According to GGA-PBEsol, CsRb2Au3As2 (R-3m) has a m_h* (harmonic average over directions) of 0.574 m₀, an isotropic shear modulus μ (Hill approximation) of 10.00 GPa, a VRH Young's modulus of 26.21 GPa, an elastic tensor component C11 of 33.89 GPa and an elastic tensor component C12 of 11.72 GPa.

According to r²SCAN, ZnTiN2 (I-42d) (+1.12% shear, axes [001] and [100]) has an E_strain of 0.411 meV per atom and a τ of 0.983 GPa.

At the mBJ level, LaMnSbO6 (P312) ((10-10) biaxial strain, ε = -3%) shows a maximum local spin moment of 2.559 Bohr magnetons.

According to r²SCAN, Ti2ZrC3 (Immm) has a ρ of 5.526 g cm⁻³, a mean nearest-neighbour (NN) spacing of 2.195 angstrom, an a of 3.158 angstrom, a b lattice parameter of 4.484 angstrom, a cell parameter along the c axis of 9.465 angstrom and a mean distance between the zirconium site and the 6 closest atoms of 2.273 angstrom.

According to HSE12, CaMg2Cu3 (P4/mmm) has a volume of 18.3 Å³/atom.

At the SOGGA11 level, Ta2RhCo (P4/mmm) (remark: doubtful) shows a mean carrier speed at the Fermi energy of 3.684 10⁵ m/s.

According to r²SCAN, MgCd2HgS4 (Pm) (under uniaxial strain of -1.2% in the [001] direction) has a volume of 24.8 Å³/atom.

According to rev-vdW-DF2, MoPd6Al (P4/mmm) has a magnetization M of 0.09 μB per atom.